DFT results

Within r2SCAN+rVV10, HgTeO3 (space group P21) is found to have a static k value of 18.